MACE-MPA-0+D3(BJ) (machine-learned potential) predicts that a neutral As vacancy (site 1 of 5) in In4GaAs5 (R3m) (30-atom cell, from the pure elements) has a defect formation energy of 1.68 eV.
r²SCAN predicts that a P dopant on a Se site in Mg3S2Se (P-3m1) (1 in 4) (remark: doubtful: the moment doesn't fit the electron count, so bands are partly filled on this k-mesh) has a net spin moment of the cell of 0.778 μB and a largest spin moment on one atom of 0.236 μB.
LDA gives a (010)-oriented surface of AlGa2As3 (Imm2) (6.1 Å film) a calculated smallest direct gap of 0.754 eV.
MACE-MPA-0 (machine-learned potential) predicts that Ni2GeSi (Pmn21) (remark: without LO-TO splitting) has a top optical phonon of 355 cm-1.
PBE+D3(BJ) gives a Hg dopant on a Ga site (next to 1 Ga and 3 Se) in Ga2SeS (P-6m2) (1 in 16) a lattice constant a of 3.712 Å, a lattice constant c of 15.61 Å, a mean distance from the doped site to its 4 nearest neighbours of 2.629 Å and a change in volume per atom of 0.181 %.
PBEsol gives the (100) surface of Li2BaGa2 (I4/mmm) (4.9 Å film) a surface energy of 0.53 J/m2.
LDA gives a S dopant on a N site in γ-Ge3N4 (Fd-3m) (1 in 16) a substitution energy of 2.99 eV.
MS2 gives rock salt SnP (Fm-3m) a density of states within about 0.4 eV of the Fermi level of 0.310 states/eV per atom.